DFT results

chlorinated monoclinic HfO2(-111) surface with 2.3 terminal and 6.9 bridging Cl atoms per nm², tricarbonyl(2,3-dimethylbutadiene)ruthenium adsorbed, 1.31 nm² cell
functional: r2SCAN+rVV10
remark: not checked against measurements; includes the strain of a crowded layer
molecular ΔE_ads (negative for binding): -0.62 eV